Calculated properties

When a 3-atom Mo nanocluster on a bare rutile TiO2(110) support (lowest form found, unreacted with the surface) is calculated with r2SCAN+rVV10 (remark: this method missed its lab check; depends on the slab's thickness), the cluster binding energy per atom vs. separated adatoms on the surface (positive = bound) is 0.99 eV, the energy required to detach a single atom from the cluster onto the bare surface as an isolated adatom is 1.48 eV, the formation energy per atom relative to the bulk metal is 2.57 eV and the binding energy per atom relative to free atoms (positive = bound) is 3.42 eV.

We ran r2SCAN+rVV10 on a 4-atom Mo cluster on α-cristobalite SiO2(101) with 4.9 NH2 per nm² (lowest form found, unreacted with the surface) (remark: this method missed its lab check; the surface is metastable, as it has a lower form) and found that its cluster binding energy per atom vs. separated adatoms on the surface (positive = bound) is 2.04 eV, its formation energy per atom relative to the bulk metal is 3.41 eV, its binding energy per atom relative to free atoms (positive = bound) is 2.57 eV and its fragmentation energy, N → 2 + 2 atoms, both fragments adsorbed is 2.48 eV.

We ran GGA-PBEsol on Pd_6 on bare β-Mo2N-type tetragonal W2N(001) (lowest form found, unreacted with the surface) (remark: the same calculation in r2SCAN+rVV10 missed its lab check; the surface is metastable, as it has a lower form; the flat form isn't level) and found that its cluster binding energy per atom vs. separated adatoms on the surface (positive = bound) is -0.17 eV, its energy required to detach a single atom from the cluster onto the bare surface as an isolated adatom is -0.91 eV, its formation energy per atom relative to the bulk metal is -0.23 eV and its binding energy per atom relative to free atoms (positive = bound) is 4.67 eV.

We ran r2SCAN+rVV10 on cluster of 3 Ag atoms on W(110) (lowest form found, unreacted with the surface) (remark: this method missed its lab check) and found that its cluster binding energy per atom vs. separated adatoms on the surface (positive = bound) is 0.08 eV, its energy required to detach a single atom from the cluster onto the bare surface as an isolated adatom is 0.15 eV, its formation energy per atom relative to the bulk metal is -0.08 eV and its binding energy per atom relative to free atoms (positive = bound) is 3.25 eV.

When Sb5 cluster adsorbed on the clean (-111) surface of monoclinic HfO2 (lowest form found, unreacted with the surface) is calculated with rev-vdW-DF2 (remark: the same calculation in r2SCAN+rVV10 missed its lab check), the cluster binding energy per atom vs. separated adatoms on the surface (positive = bound) is 1.26 eV, the energy required to detach a single atom from the cluster onto the bare surface as an isolated adatom is 0.78 eV, the binding energy per atom relative to free atoms (positive = bound) is 2.51 eV and the fragmentation energy, N → 3 + 2 atoms, both fragments adsorbed is 0.55 eV.

We ran r2SCAN+rVV10 on cluster of 5 Ni atoms on Rh(111) (lowest form found, unreacted with the surface) (remark: this method missed its lab check; the slab's magnetism may be an artefact) and found that its cluster binding energy per atom vs. separated adatoms on the surface (positive = bound) is 0.47 eV, its energy required to detach a single atom from the cluster onto the bare surface as an isolated adatom is 0.82 eV, its formation energy per atom relative to the bulk metal is 0.61 eV, its binding energy per atom relative to free atoms (positive = bound) is 4.24 eV and its fragmentation energy, N → 3 + 2 atoms, both fragments adsorbed is 1.00 eV.

When the TiN(100)-supported Ta_6 cluster (bare support) (lowest form found, unreacted with the surface) is calculated with RPBE (remark: the same calculation in r2SCAN+rVV10 missed its lab check; a larger cell may hold a lower, longer shape), the cluster binding energy per atom vs. separated adatoms on the surface (positive = bound) is 2.29 eV, the formation energy per atom relative to the bulk metal is 1.77 eV, the binding energy per atom relative to free atoms (positive = bound) is 5.71 eV, the fragmentation energy, N → 4 + 2 atoms, both fragments adsorbed is 2.61 eV and the fragmentation energy, N → 3 + 3 atoms, both fragments adsorbed is 4.22 eV.

When cluster of 3 W atoms on Pt(111) (lowest form found, unreacted with the surface) is calculated with RPBE (remark: the same calculation in r2SCAN+rVV10 missed its lab check), the cluster binding energy per atom vs. separated adatoms on the surface (positive = bound) is 0.23 eV, the energy required to detach a single atom from the cluster onto the bare surface as an isolated adatom is 1.02 eV, the formation energy per atom relative to the bulk metal is 1.53 eV and the binding energy per atom relative to free atoms (positive = bound) is 6.12 eV.